compound & symmetry & case & method & remark & surface energy [J/m^2] \\
\hline
Sr2In2SnS7 & P21/m & (100) surface & r2SCAN+rVV10 & - & 0.6 \\
K$_{2}$Er$_{2}$B$_{2}$SeO$_{10}$ & P2$_{1}$/c, No. 14 & (100) slab & r²SCAN & - & 0.7 \\
inverse spinel magnesium indate & Imma, No. 74 & (110) slab & r2SCAN+rVV10 & - & 1.6 \\
LuCuAsO & P4/nmm, No. 129 & (101) slab & r²SCAN & - & 0.9 \\
HfNi$_{4}$P$_{2}$ & P4$_{2}$/mnm, No. 136 & (201) slab, spin polarisation off & r²SCAN & - & 2.0 \\
fcc calcium metal & Fm$\bar{3}$m, No. 225 & (100) slab & r²SCAN & - & 0.5 \\
CuPt-type In$_{0.5}$Ga$_{0.5}$P & - & (01$\bar{1}$5) slab & r2SCAN+rVV10 & may be polar & 1.1 \\
monoclinic calcium acetylide-III & - & (111) slab & r²SCAN & - & 0.5 \\
Sc$_{4}$BiS$_{2}$ & Cmcm, No. 63 & (130) slab & r²SCAN & - & 0.7 \\
Ga$_{2}$GeS & I$\bar{4}$2d, No. 122 & (211) slab & r2SCAN+rVV10 & - & 0.8 \\
TaMn$_{3}$ & P3m1, No. 156 & (10$\bar{1}$1) slab & r²SCAN & - & 2.5 \\
CuAl2-type iron digermanide & - & (110) slab & r²SCAN & - & 1.1 \\